Computed values

Task: estimate the HSE06 on r2SCAN geometries result for an In atom (with a share of the trapped electrons; neighbours O at 2.11 and 2.21 Å; nearest metal Zn at 2.66 Å; 2.28 Å from the defect) at an O vacancy holding one H (charge -1; as H on metal; the missing O was bonded to 2 In and 1 Zn; nearest metals Zn at 1.8 Å, In at 2.3 Å, In at 2.3 Å, Ga at 3.2 Å and Ga at 3.7 Å) in amorphous InGaZnO4 of low density (4.75 g/cm³) (remark: such values missed their lab check, which had only other elements; a learned potential made the glass; metals trap two of the electrons, and in HSE06 such forms are almost never as stable as charge +1).
Answer: C_Q(¹¹⁵In) 419 MHz and asymmetry ηQ of the quadrupole coupling tensor 0.59